| compound | space group | case | experiment | method | remark | WF [eV] |
|---|---|---|---|---|---|---|
| W-Rh compound WRh8 | I4/mmm | (100) slab, 8.1-Å-thick slab | - | GGA-PBEsol | - | 4.53 |
| HfZr3VN5 (hafnium zirconium vanadium nitride) | I4mm | (110) slab, 9.0-Å-thick slab | - | HSE | not the ground state; doubtful | 1.88 |
| La2NiGa6 | Fm-3m | (111) surface, 10.2 Å film | - | HSE | - | 3.82 |
| Zr-Co-Al compound Zr2Co2Al | Immm | (010) slab, 13.0-Å-thick slab | - | r2SCAN+rVV10 | - | 4.26 |
| Mg-Pd-Ag compound MgPd5Ag4 | P4/mmm | (110) slab, 6.7-Å-thick slab | - | HSE | doubtful: the cells may differ in a second way, such as a distortion that only some of them made, so their differences needn't come from the stated change | 4.65 |
| Ba2LaAu | P4mm | (110) surface, 13.8 Å film | - | WC | - | 1.12 |
| Co-Pt compound CoPt | R3m | (11-20) slab, 4.0-Å-thick slab | - | BEEF-vdW | - | 5.06 |
| Sc-Pd-In compound ScPdIn2 | Cmcm | (001) slab, 3.6-Å-thick slab | - | r2SCAN+D3(BJ)-ATM | - | 3.92 |
| WRuGe2 (tungsten ruthenium germanide) | Fm-3m | (110) slab, 6.5-Å-thick slab | - | HSE | - | 4.57 |
| AlB2-type hafnium diboride(10-11) surface | - | 6.4-Å-thick slab | HfB2 (P6/mmm): work function = 3.85 eV | HSE | - | 4.15 |
| Hf2ZrNbN4 (hafnium zirconium niobium nitride) | P-6m2 | (11-20) slab, 7.7-Å-thick slab | - | r2SCAN+SOC | - | 4.05 |
| TaNbSi (tantalum niobium silicide) | - | film with its surfaces parallel to the (110) planes, approximately 9 Å in thickness, {112}-oriented in the parent tetragonal frame, tungsten in place of the outermost tantalum | - | r²SCAN | - | 4.07 |